Simulation summary

Calculations on gas-phase H⁺ formation via e⁻ + CoH → Co + H⁺ + 2e⁻ with ωB97M-V//ωB97X-D3(BJ) (remark: not checked against measurements; the double hybrid and the other functionals disagree) yield a reaction threshold energy from thermochemistry at 0 K of 16.28 eV.
With HSE06 on r2SCAN geometries, we obtain for a Zn atom (bonded to 4 O at 1.94 to 1.99 Å) in amorphous form of InGaZnO4 (pristine structure from quench run 5) (remark: such values missed their lab check; a learned potential made the glass) a QCC C_Q for Zn-67 of 24.4 MHz.
Calculations on gaseous ZrCpH2⁻ (triplet, anion of: (cyclopentadienyl)dihydridozirconium) with PBE0-D3(BJ)//ωB97X-D3(BJ) (remark: the singlet is spin-contaminated, so the true gap may differ much) yield a ΔE(triplet → singlet) excluding zero-point energy of 0.20 eV.
With r2SCAN+rVV10//rev-vdW-DF2, we obtain for CH3CHCH2/Mo(111) (remark: the same calculation in rev-vdW-DF2 missed its lab check) an adsorption energy (negative values indicate binding) of -1.77 eV and a formation energy relative to CH4(g) and H2(g) of 1.40 eV.
Calculations on tBuOH adsorbed on hydroxylated monoclinic HfO2(-111), with 2.3 terminal OH and 2.3 bridging OH per nm² (non-dissociative adsorption, θ = 0.76 nm⁻²) with r2SCAN+rVV10 yield a Bader charge on the adsorbate (net, positive for electron loss) of 0.02 e and a vacuum energy level shift on adsorption of -0.54 eV.
Calculations on a two-atom system of uncharged Na and Fe in free space (head-on impact, CM-frame energies, lowest electronic state obtained) with scalar-relativistic r2SCAN (remark: not checked against measurements) yield an internuclear separation at closest approach for E = 1 eV of 1.861 angstrom, an internuclear separation at closest approach for E = 3 eV of 1.653 angstrom, an internuclear separation at closest approach for E = 10 eV of 1.375 angstrom, an internuclear separation at closest approach for E = 30 eV of 1.118 angstrom, an internuclear separation at closest approach for E = 100 eV of 0.855 angstrom and an internuclear separation at closest approach for E = 300 eV of 0.614 angstrom.
With HSE06-D3(BJ)//r2SCAN+rVV10, we obtain for the etch step (*Si)3SiH + HF(g) → (*Si)2SiHF + *SiH (HF breaking the Si-Si back bond) on Si(111), with one H on each top Si atom (1.15 nm² cell) (remark: r2SCAN+rVV10 missed its lab check on barriers) an energy barrier from the adsorbed state of 2.02 eV, an apparent activation barrier relative to the separated reactants of 1.88 eV and a reverse barrier of 2.01 eV.
Calculations on an N atom (in C12H34N4Zr; bonded to H, 2 C and Zr) of reacted Zr(NEtMe)4 (turned into C12H34N4Zr (with H2 from the slab, on O)) on hydroxylated α-cristobalite SiO2(101) (single silanols, 4.9 OH/nm²) (θ = 0.61 nm⁻²) with r2SCAN ΔSCF on r2SCAN+rVV10 geometries (remark: not checked against measurements; other products may be lower) yield a N 1s core-level shift (CLS) referenced to N bonded to 2 C and Zr in a free Zr(NMeEt)4 molecule of 3.01 eV, an initial-state part of the N 1s shift (relative to N bonded to 2 C and Zr in gaseous Zr(NEtMe)4) of 2.91 eV and a final-state (screening) part of the N 1s shift (relative to N bonded to 2 C and Zr in gaseous Zr(NEtMe)4) of 0.10 eV.
Calculations on an adatom of H on free-standing monolayer WSe2 (2H) under 2% biaxial tension with hybrid DFT (HSE06) (remark: the same atoms are lower as another defect; such sites, shapes and spins missed their lab check) yield a net magnetic moment from spin at q = +1 of 0.0 Bohr magnetons, a nearest-neighbour H–W distance in charge state +1 of 1.73 angstrom, a z(H) − z(outer atomic plane), charge state q = +1 of 0.14 angstrom, a H Bader charge, charge state +1 of -0.08 e, a net magnetic moment from spin at q = 0 of 1 Bohr magnetons and a nearest-neighbour H–Se distance in charge state 0 of 1.54 angstrom.
With r2SCAN + Landauer transport, we obtain for the superlattice intrinsic stacking fault on (1 1 1) with displacement vector 1/3[-1 -1 2] in L12 Al3Li (remark: this method missed its lab check on pure metals' clean boundaries) a RA product of 0.349 fΩ m², a ⟨R⟩, average electron reflection probability of 23.9 % and a G/A (Landauer) of 0.6848 ×10¹⁵ S/m².
With scalar-relativistic r2SCAN, we obtain for a two-atom system of uncharged In and Te in free space (putative electronic ground state) a highest occupied one-electron energy level at an internuclear separation of 1.4 Å of -4.04 eV, a highest occupied one-electron energy level at an internuclear separation of 1.5 Å of -4.37 eV, a highest occupied one-electron energy level at an internuclear separation of 1.6 Å of -4.66 eV, a highest occupied one-electron energy level at an internuclear separation of 1.8 Å of -5.16 eV, a highest occupied one-electron energy level at an internuclear separation of 2 Å of -5.57 eV and a highest occupied one-electron energy level at an internuclear separation of 2.2 Å of -5.88 eV.
With HSE06 on r2SCAN geometries, we obtain for a Zn atom (bonded to 4 O at 1.94 to 2.02 Å) (the lower in coupling of 2 such) in In-Ga-Zn oxide (amorphous, 1:3:6 metal atomic ratio) (pristine structure from quench run 3) (remark: such values missed their lab check; a learned potential made the glass) a QCC C_Q for Zn-67 of -18.2 MHz.
Calculations on the gas-phase dissociative electron attachment e⁻ + Te(SiMe3)F → Te(SiMe3)⁻ + F with ωB97M-V//ωB97X-D3(BJ) (remark: not checked against measurements) yield a reaction threshold energy from thermochemistry at 0 K of 1.27 eV.
Calculations on OH adsorbed on amorphous Si2N2O with 1.7 NH2, 3.4 OH and 3.4 NH per nm² (non-dissociative adsorption, θ = 0.85 nm⁻²) with ωB97M-V//r2SCAN+rVV10 (remark: not checked against measurements; one small patch, and a learned potential made the glass; the surface is metastable, as it has a lower form; a bond of the surface opens) yield an E_ads (negative for stable adsorption) of -2.27 eV.
Calculations on the reaction [C4H8O]* + Ru(PhEt)(Et-chd) → [C4H8O]Ru(PhEt)* + Et-chd (Ru(PhEt)(Et-chd) = (1-ethyl-1,4-cyclohexadiene)(ethylbenzene)ruthenium) at a full inhibitor layer of butanal (bound by butanal → C4H8O*; 0.9 per nm²) on a-Si3N4 with 4.3 NH2/nm² and 4.3 NH/nm² (supercell area 1.16 nm², p_gas = 10 Pa) with transition-state theory on rev-vdW-DF2//r2SCAN+rVV10 (remark: not checked against measurements; a spectator ligand has slipped on or left its metal; from a constrained structure, not a true saddle; its edge-sharing tetrahedra may be unusually reactive; one patch of a glass that a learned potential made; the constraint may raise the top; the slab has a lower form; with estimated vibrations) yield a log10 of the net rate per site in s⁻¹ at 150 °C, ignoring competing reactions of -33.1, a log10 of the net rate per site in s⁻¹ at 250 °C, ignoring competing reactions of -26.7 and a log10 of the net rate per site in s⁻¹ at 350 °C, ignoring competing reactions of -22.4.
With PBEsol + Boltzmann transport with a constant relaxation time, we obtain for Zr5CSb3 (P63/mcm) (r2SCAN structure) (remark: the same calculation in r2SCAN missed its lab check on Hall coefficients for a constant mean free path) an ordinary Hall effect (OHE) coefficient in a weak a-axis magnetic field at 295 K (negative for electrons) of 0.289 ×10⁻¹⁰ m³/C, an ordinary part of the weak-field Hall coefficient at 295 K for H//c (R_H < 0 if electron-like) of -11.1 ×10⁻¹⁰ m³/C and a 295 K ordinary Hall coeff. (low field, avg. over directions, − for electrons, + for holes) of -3.49 ×10⁻¹⁰ m³/C.
With r2SCAN+rVV10 + transition-state theory with a kT/h prefactor, we obtain for a trivalent silicon defect (neighbors: 2 Ge + 1 O) near the interface of Si-lattice-matched strained Si0.75Ge0.25(001) with a HfO2-on-SiO2 dielectric (0.4 Å into the Si0.75Ge0.25 from interface 4, the lower (001) face of Si0.75Ge0.25 against SiO2, total charge 0, reaction: Si-H + H2O → Si-OH + H2) (remark: one path at one site in one model; the products have a lower arrangement; not checked against measurements) a log10 k_r (s⁻¹, ZPE-corrected, T = 125 °C) of -5.0 and a log10 k_r (s⁻¹, ZPE-corrected, T = 400 °C) of 2.6.
With scalar-relativistic PBE0, we obtain for a two-atom system of uncharged C and Nb in free space (lowest-energy electronic solution found, vs. two non-interacting atoms) (remark: not checked against measurements) a pair potential V(r) at r = 1.5 Å of -4.182 eV.
With optB86b-vdW on r2SCAN geometries, we obtain for Ta on Si's site in Ti5Si3 (P63/mcm) (remark: not checked against measurements) an E_sol(Ta), μ_Ta = E_bulk(Ta), μ_Si = E_bulk(Si) of 3.47 eV.
Calculations on the Al adatom on Al-terminated D023 Al3Zr(103) (lowest-energy termination, no surface reconstruction) with RPBE (remark: the same calculation in r2SCAN missed its lab check on pure metals' adatoms; this ideal face wouldn't be stable in equilibrium) yield a diffusion barrier E_m along [010] of 0.61 eV, a barrier height for diffusion in the [010] direction (lowest metastable state on the path taken as zero) of 0.47 eV and a hopping barrier across [010] of 0.96 eV.
With PBE0-D3(BJ)//ωB97X-D3(BJ), we obtain for the gas-phase ligand exchange MoO2I2 + BH3 → MoH(O)2I + BH2I (remark: not checked against measurements) a ΔH_r(T = 298 K) of 59.1 kJ mol⁻¹.
Calculations on B on Ga's site next to B on Ga's site in wurtzite GaN (P63mc) (charge +1, spin 1/2, about C1 symmetry, nucleus: B with 3 N at 1.52 to 1.53 Å, part of the defect, 2.92 Å from the atom with the most spin) with hybrid DFT (HSE06) (remark: in a test radical the isotropic part was over 25% off the all-electron value) yield a smallest-magnitude principal value of the ¹¹B hyperfine tensor of -0.94 MHz, a ¹¹B principal hyperfine component A_2 (intermediate in magnitude) of -1.04 MHz, a principal ¹¹B hyperfine coupling constant with the largest absolute value of 1.14 MHz and a core contribution to A_iso(¹¹B) of 0.53 MHz.
With PBEsol + Boltzmann transport with a constant mean free path, we obtain for HfNi2Si2 (I4/mmm, tetragonal) (at the r2SCAN equilibrium geometry) (remark: the same calculation in r2SCAN missed its lab check) a n_H(295 K) from the magnitude of the mean Hall coefficient of 8.43 ×10²² cm⁻³ and a μ_Hall/ℓ (T = 295 K, MFP ℓ in nm) of 0.765 cm²/Vs.
With r2SCAN+rVV10, we obtain for monoclinic (P21/c) ZrO2 with Y on 6.25% and Si on 3.12% of cation sites and compensating vacancies on 1.56% of O sites (stress-free, Zr29Y2SiO63 SQS supercell, one configuration) a mean Y charge state from Bader partitioning, positive for electron loss of 2.24 e, a mean Zr charge state from Bader partitioning, positive for electron loss of 2.68 e, a mean Si charge state from Bader partitioning, positive for electron loss of 3.30 e and a mean O charge state from Bader partitioning, positive for electron loss of -1.36 e.
Calculations on the reaction Nb(SH)(g) → Nb(g) + SH(g) with r2SCAN-D4//ωB97X-D3(BJ) (remark: not checked against measurements) yield a BDE(0 K) of 3.55 eV.
With r2SCAN+rVV10, we obtain for Ca-Si co-doped wurtzite GaN with 25% Ca and 25% Si on the cation sites (stress-free, Ga24Ca12Si12N48 SQS supercell, one configuration) a (Z*_11 + Z*_22)/2 of N, mean, with axis 3 along c of -2.69 e and an average cc component of the Born effective charge tensor of N of -2.75 e.
With DFT-PBEsol, we obtain for RP Sr4Hf3O10 (stress-free, space group P21/c, the ideal Ruddlesden-Popper cell's axes a ≤ b, single domain at 0 K and fixed strain) (remark: the Ruddlesden-Popper cell can't hold tilts that may lower it) a static k-value in the a direction of 29.3, a static dielectric constant along b of 29.3 and a zero-frequency relative permittivity for E ∥ c of 20.1.
With HSE06-D3(BJ)//r2SCAN+rVV10, we obtain for the reaction Al* + 3 Hhfac(g) → Al vacancy holding 3 H + Al(hfac)3(g) at a top Al atom (originally bonded to 3 O) on clean (0001) facet of α-Al2O3 (1.37 nm^2 surface supercell) (remark: r2SCAN+rVV10 missed its lab check on which materials etch) an overall reaction energy, normalized per atom removed of -3.11 eV.
Calculations on the dissociation of adsorbed cyclo[CH2CH2CHCHCH] into adsorbed cyclopentadiene and H on the Al-terminated (100) surface of RuAl with optB88-vdW//rev-vdW-DF2 (remark: not checked against measurements) yield a reaction energy at infinite separation of the adsorbed species of 0.03 eV.
With transition-state theory on HSE06//r2SCAN+rVV10 with r2SCAN+rVV10's prefactor, we obtain for a single H adatom on clean AlN(10-10) (remark: the same calculation in r2SCAN+rVV10 missed its lab check on barriers) a per-path rate constant for hopping in the lowest-barrier direction at 25 °C of 7.2e-14 s⁻¹, a per-path rate constant for hopping in the lowest-barrier direction at 100 °C of 1.5e-08 s⁻¹, a per-path rate constant for hopping in the lowest-barrier direction at 250 °C of 0.018 s⁻¹ and a per-path rate constant for hopping in the lowest-barrier direction at 400 °C of 46 s⁻¹.
With transition-state theory on rev-vdW-DF2//r2SCAN+rVV10, we obtain for butanal adsorbed on hydroxylated monoclinic ZrO2(-111), with 4.5 bridging OH per nm² (1.33 nm² cell) (remark: not checked against measurements; includes a rearrangement of the surface) an Arrhenius activation energy of molecular desorption at 250 °C of 0.94 eV, a 150 °C rate constant for desorption as the intact molecule, as log10(k/s⁻¹) of 6.8, a 250 °C rate constant for desorption as the intact molecule, as log10(k/s⁻¹) of 8.9, a 350 °C rate constant for desorption as the intact molecule, as log10(k/s⁻¹) of 10.4 and a 450 °C rate constant for desorption as the intact molecule, as log10(k/s⁻¹) of 11.4.
Calculations on the reaction Ru(EtCp)(dmpd)* + O* → Ru(CH3C(CH2)CC(CH2)CH3)(EtCp)* + OH* on Ru(10-11) (dmpd: 2,4-dimethylpentadienyl) with RPBE//rev-vdW-DF2 (remark: this method puts whole depositions too far uphill) yield a reaction energy at infinite separation of the adsorbed species of -1.73 eV.